Computed values

[DFT-r2SCAN] LiMn3O6 (Cm), (010) surface: r2SCAN-calculated oxygen adsorption energy ΔE_O = 1.68 eV, OOH adsorption energy using the regularized-restored SCAN (r²SCAN) functional = 3.02 eV, difference in adsorption energy (O minus OOH) at the r2SCAN level = -1.34 eV
[DFT-r2SCAN] HfZn (Pm-3m) (remark: −3.13 eV on another face): r2SCAN-calculated oxygen adsorption energy ΔE_O = -3.783 eV
[DFT-r2SCAN] ScCo2Ni2InSn2 (P-4m2), (112) surface, slab: large: r2SCAN-calculated oxygen adsorption energy ΔE_O = -1.08 eV
[DFT-r2SCAN] CaNi5Si3 (Cmcm): r2SCAN-calculated oxygen adsorption energy ΔE_O = -1.10 eV
[DFT-r2SCAN] dicobalt boride (I4/mcm), (211) surface: r2SCAN-calculated oxygen adsorption energy ΔE_O = -0.589 eV
[DFT-r2SCAN] Ti2AlGe3 (Amm2), (113) surface, slab: large: r2SCAN-calculated oxygen adsorption energy ΔE_O = -1.756 eV
[DFT-r2SCAN] Nb5V2 (I4/mmm), (103) surface, slab: large: r2SCAN-calculated oxygen adsorption energy ΔE_O = -2.802 eV
[DFT-r2SCAN] Co2MnGe (Fm-3m), (110) surface, slab: large: r2SCAN-calculated oxygen adsorption energy ΔE_O = -0.84 eV
[DFT-r2SCAN] Fe6NiGaN2 (Fm-3m), (100) surface: r2SCAN-calculated oxygen adsorption energy ΔE_O = -0.74 eV, r2SCAN-calculated nitrogen adsorption energy ΔE_N = -0.54 eV, E_ads(N) − E_ads(O) (r2SCAN) = 0.202 eV
[DFT-r2SCAN] Fe2BeSi (I4/mmm), (100) surface: r2SCAN-calculated oxygen adsorption energy ΔE_O = -1.27 eV, r2SCAN-calculated nitrogen adsorption energy ΔE_N = -0.75 eV, E_ads(N) − E_ads(O) (r2SCAN) = 0.515 eV
[DFT-r2SCAN] Ag7Al3 (C2/m): r2SCAN-calculated oxygen adsorption energy ΔE_O = -1.268 eV, OOH adsorption energy using the regularized-restored SCAN (r²SCAN) functional = 2.81 eV, difference in adsorption energy (O minus OOH) at the r2SCAN level = -4.08 eV
[DFT-r2SCAN] L21 Ru2FeSi, (110) surface: r2SCAN-calculated oxygen adsorption energy ΔE_O = -0.39 eV, r2SCAN-calculated nitrogen adsorption energy ΔE_N = -0.90 eV, E_ads(N) − E_ads(O) (r2SCAN) = -0.512 eV
[DFT-r2SCAN] TaGe (Pnma), (110) surface, slab: large: r2SCAN-calculated oxygen adsorption energy ΔE_O = -0.784 eV
[DFT-r2SCAN] vysotskite (palladium sulfide) (P4_2/m): r2SCAN-calculated oxygen adsorption energy ΔE_O = 1.34 eV, CO adsorption energy using the regularized-restored SCAN (r²SCAN) functional = -1.28 eV
[DFT-r2SCAN] MnFeP2 (Pmc2_1), (011) surface, slab: large: r2SCAN-calculated oxygen adsorption energy ΔE_O = -0.212 eV
[DFT-r2SCAN] LiYCu2Sb2 (P-3m1), (0001) surface: r2SCAN-calculated oxygen adsorption energy ΔE_O = -0.154 eV